Simulation summary

We ran r2SCAN on ZnCu2La2 (Cmmm, no. 65) and found that its abs(C_Q) for Cu is 29.3 MHz, its highest zero-field quadrupole resonance frequency of the Cu nuclei is 15.0 MHz, its EFG V_zz (Zn) is -3.00 ×10²¹ V/m², its electric field gradient asymmetry η at the zinc nucleus is 0.40, its abs(C_Q) for Zn is 8.84 MHz and its highest zero-field quadrupole resonance frequency of the Zn nuclei is 2.58 MHz. When BiTi (P6_3/mmc, no. 194) is calculated with r2SCAN, the abs(C_Q) for Bi is 72.1 MHz and the highest zero-field quadrupole resonance frequency of the Bi nuclei is 11.7 MHz. We ran r2SCAN on LaRuO4F (C2/m) and found that its abs(C_Q) for Ru is 13.0 MHz, its highest zero-field quadrupole resonance frequency of the Ru nuclei is 3.50 MHz, its EFG V_zz (F) is 2.02 ×10²¹ V/m² and its electric field gradient asymmetry η at the fluorine nucleus is 0.65. When Al3TaTi2 (Cmmm, no. 65) is calculated with r2SCAN, the abs(C_Q) for Ta is 928 MHz and the highest zero-field quadrupole resonance frequency of the Ta nuclei is 199 MHz. We ran r2SCAN on BiTiTeO6 (P-31c) and found that its abs(C_Q) for O is 5.27 MHz and its highest zero-field quadrupole resonance frequency of the O nuclei is 1.48 MHz. We ran r2SCAN on Bi2Pd8Zr (P-1, no. 2) and found that its abs(C_Q) for Bi is 177 MHz and its highest zero-field quadrupole resonance frequency of the Bi nuclei is 29.3 MHz. When V2CsBr6 (C2/m, no. 12) is calculated with r²SCAN+U+rVV10, the abs(C_Q) for V is 4.12 MHz and the highest zero-field quadrupole resonance frequency of the V nuclei is 0.882 MHz. When Ba2CoMoO6 (Fm-3m) is calculated with r²SCAN+U, the abs(C_Q) for Co is 98.4 MHz, the highest zero-field quadrupole resonance frequency of the Co nuclei is 21.1 MHz, the EFG V_zz (Mo) is -0.069 ×10²¹ V/m², the electric field gradient asymmetry η at the molybdenum nucleus is 0.98, the abs(C_Q) for Mo is 0.037 MHz and the highest zero-field quadrupole resonance frequency of the Mo nuclei is 0.010 MHz. When Sn2CuSr (Cmcm, no. 63) is calculated with r2SCAN, the abs(C_Q) for Cu is 7.46 MHz and the highest zero-field quadrupole resonance frequency of the Cu nuclei is 3.73 MHz. When WRhPd (Cmcm) is calculated with r2SCAN, the abs(C_Q) for Pd is 67.8 MHz and the highest zero-field quadrupole resonance frequency of the Pd nuclei is 19.3 MHz. We ran r2SCAN on fresnoite-type TiBa2Ge2O8 (P4bm, no. 100) and found that its abs(C_Q) for Ti is 5.84 MHz, its highest zero-field quadrupole resonance frequency of the Ti nuclei is 1.25 MHz, its EFG V_zz (Ge) is -8.48 ×10²¹ V/m², its electric field gradient asymmetry η at the germanium nucleus is 0.90, its abs(C_Q) for Ge is 40.2 MHz and its highest zero-field quadrupole resonance frequency of the Ge nuclei is 6.24 MHz. We ran r2SCAN on CuHfSn2S5 (Cmc21) and found that its abs(C_Q) for Hf is 349 MHz and its highest zero-field quadrupole resonance frequency of the Hf nuclei is 74.7 MHz. We ran r²SCAN+U+rVV10 on LiNiCl4 (P-1) and found that its abs(C_Q) for Ni is 5.36 MHz and its highest zero-field quadrupole resonance frequency of the Ni nuclei is 3.01 MHz. When Sr2Cu9Al (Cmmm) is calculated with r2SCAN, the abs(C_Q) for Al is 5.18 MHz and the highest zero-field quadrupole resonance frequency of the Al nuclei is 1.54 MHz. When Cr2La2Si2N (C2/m, no. 12) is calculated with r2SCAN, the abs(C_Q) for N is 0.272 MHz and the highest zero-field quadrupole resonance frequency of the N nuclei is 0.244 MHz. We ran r²SCAN+U on CuAgCaF6 (P-1, no. 2) and found that its abs(C_Q) for Cu is 112 MHz and its highest zero-field quadrupole resonance frequency of the Cu nuclei is 56.0 MHz. We ran r2SCAN on K2O2Cl (I4/mmm, no. 139) and found that its abs(C_Q) for Cl is 0.764 MHz, its highest zero-field quadrupole resonance frequency of the Cl nuclei is 0.383 MHz, its EFG V_zz (O) is -25.6 ×10²¹ V/m², its electric field gradient asymmetry η at the oxygen nucleus is 0.80, its abs(C_Q) for O is 15.9 MHz and its highest zero-field quadrupole resonance frequency of the O nuclei is 4.33 MHz. We ran r2SCAN on CuMnZrSi2 (I-4m2, no. 119) and found that its abs(C_Q) for Mn is 33.0 MHz, its highest zero-field quadrupole resonance frequency of the Mn nuclei is 9.50 MHz, its EFG V_zz (Cu) is 0.66 ×10²¹ V/m², its electric field gradient asymmetry η at the copper nucleus is 0.75, its abs(C_Q) for Cu is 3.52 MHz and its highest zero-field quadrupole resonance frequency of the Cu nuclei is 1.92 MHz. When HgBaO2 (R-3m, no. 166) is calculated with r2SCAN, the abs(C_Q) for O is 8.38 MHz and the highest zero-field quadrupole resonance frequency of the O nuclei is 2.51 MHz. We ran r2SCAN on BaMo2O11Se2 (Cmc2_1, no. 36) and found that its abs(C_Q) for Mo is 3.33 MHz, its highest zero-field quadrupole resonance frequency of the Mo nuclei is 0.980 MHz, its EFG V_zz (Se) is -34.4 ×10²¹ V/m² and its electric field gradient asymmetry η at the selenium nucleus is 0.09. We ran r2SCAN on SrLa2Pd9 (R-3m) and found that its abs(C_Q) for La is 14.9 MHz and its highest zero-field quadrupole resonance frequency of the La nuclei is 3.19 MHz. We ran r2SCAN on Ti2Pd3Au3 (R32) and found that its abs(C_Q) for Pd is 101 MHz and its highest zero-field quadrupole resonance frequency of the Pd nuclei is 30.2 MHz. When Pd3CaB (Cmcm, no. 63) is calculated with r2SCAN, the abs(C_Q) for B is 0.532 MHz and the highest zero-field quadrupole resonance frequency of the B nuclei is 0.268 MHz. We ran r2SCAN on ZnCuCoLa2 (P2_1/m, no. 11) and found that its abs(C_Q) for Cu is 19.1 MHz, its highest zero-field quadrupole resonance frequency of the Cu nuclei is 10.1 MHz, its EFG V_zz (Zn) is -4.75 ×10²¹ V/m², its electric field gradient asymmetry η at the zinc nucleus is 0.04, its abs(C_Q) for Zn is 14.0 MHz and its highest zero-field quadrupole resonance frequency of the Zn nuclei is 4.20 MHz.